First-principles data

[r²SCAN] Ru2WZr3Si3 (space group Amm2): near-Fermi-level density of states (DOS, window half-width ≈ 0.2 eV) = 0.357 states/eV per atom
[GGA-PBEsol] ordered Sn0.5Si1.5GeC (space group R3m): near-Fermi-level density of states (DOS, window half-width ≈ 0.4 eV) = 0.140 states/eV per atom
[PBE+D3(BJ)] ordered W0.5Mo0.5S2 (space group Pm): cell volume per atom = 17.3 A^3/atom
[Stillinger-Weber (force field)] Cd3ZnS4 (space group P-43m): cell volume per atom = 23.5 A^3/atom
[MACE-MPA-0 (machine-learned potential)] SnC2Si2 (space group Cm): cell volume per atom = 14.5 A^3/atom
[DFT-LDA] (100)-oriented GaSb surface (space group I-4m2), 13.6 Å thick layer: near-Fermi-level density of states (DOS, window half-width ≈ 0.2 eV) = 0.443 states/eV per atom
[SevenNet-l3i5 (machine-learned potential)] Si2GeSn (space group P3m1), Pb substituting for Sn, 1 in 9: substitution energy E_sub = 0.75 eV
[GGA-PBEsol] (10-10)-oriented ZnCu surface (space group R-3m), 4.5 Å thick layer: mean NN distance = 2.444 Å, film thickness measured between the outermost atomic centers = 4.185 Å, separation of the closest pair of atoms = 2.435 Å
[GGA-PBEsol] (11-20)-oriented InAg surface (space group P3m1), 9.4 Å thick layer: workfunction = 3.95 eV
[GGA-PBE] MgBaNa2N2O8 (space group P-3): density = 3.667 g cm⁻³, mean NN distance = 1.673 Å, unit-cell edge length a = 5.070 Å, unit-cell parameter c = 7.397 Å, mean nearest-neighbour (NN) distance of nitrogen for a coordination number of 4 = 1.396 Å
[PBE+D3(BJ)] (110)-oriented zinc-blende HgSe surface (space group F-43m), 6.6 Å thick layer: CBM depth below vacuum = 4.57 eV
[r²SCAN] (001)-oriented pseudobrookite-type Ti3O5 surface, 4.9 Å thick layer: CBM depth below vacuum = 3.60 eV